Crystal & Space group & Method & ΔHf [eV atom⁻¹] \\
\hline
C5H8N6O & P21/c & r2SCAN+rVV10 & -0.22 \\
Na3AlSe3 & P21/c & r2SCAN+rVV10 & -1.27 \\
lanthanum nickel germanide (La2NiGe3) & No. 69 & r²SCAN & -0.87 \\
HfTi4Ru & C2/m & r²SCAN & -0.28 \\
intermetallic LaSc5Ag4 & No. 123 & r²SCAN & -0.19 \\
C2H2N8O3Pb & No. 15 & r2SCAN+rVV10 & -0.08 \\
Na3Pm2BiTe6 & C2/m & r2SCAN+rVV10 & -1.26 \\
C7H17Br2MnNO4 & P21 & r2SCAN+rVV10 & -0.53 \\
Sc2S & P63/mmc & r²SCAN & -1.34 \\
lanthanum gadolinium sulfide (LaGd3S6) & No. 11 & r²SCAN & -2.41 \\
Cs2Y6N2Te7 & No. 12 & r2SCAN+rVV10 & -1.77 \\
protactinium plutonium oxide (Pa2PuO6) & No. 164 & r²SCAN & -3.87 \\
Ba2Ir3Sn5 & Ibam & r²SCAN & -0.51 \\
rubidium sodium platinum phosphide (RbNaPtP2) & No. 63 & r²SCAN & -0.65 \\
intermetallic LaPd2Au3 & No. 191 & r²SCAN & -0.64 \\
Sr2AgAu3As4 & P-4m2 & r²SCAN & -0.56 \\
rubidium chromium neptunium sulfide (Rb4CrNp3S8) & No. 166 & r2SCAN+rVV10 & -1.70 \\
intermetallic Ca3YPd4 & No. 123 & r²SCAN & -0.74 \\
lanthanum platinum aluminum silicide (LaPt2AlSi) & No. 129 & r²SCAN & -1.21 \\
intermetallic Hf3Zr3RhBi2 & No. 189 & r²SCAN & -0.50 \\
intermetallic SrMgAlSn2 & No. 119 & r²SCAN & -0.37 \\
potassium actinium neptunium sulfide (K4Ac3NpS8) & No. 166 & r2SCAN+rVV10 & -2.12 \\
C6H10Cl2CuN14 & P21/c & r2SCAN+rVV10 & 0.09 \\
scandium rhodium copper silicide (Sc2Rh5CuSi2) & No. 127 & r²SCAN & -0.89 \\
VMoSb4 & Cm & r²SCAN & -0.06 \\
strontium indium nitride (Sr7In3N2) & No. 65 & r²SCAN & -0.63 \\
HfFeAl & P-62m & r²SCAN & -0.28 \\
intermetallic YZr2Cu9 & No. 166 & r²SCAN & -0.15 \\
SrMg3Au3 & P63/m & r²SCAN & -0.57 \\
lanthanum aluminum selenide (La5Al2Se2) & No. 64 & r2SCAN+rVV10 & -1.14 \\
ordered LaPd2In0.5Ga0.5 & No. 164 & r²SCAN & -0.84 \\
C4H3BrN2O & No. 14 & r2SCAN+rVV10 & -0.18 \\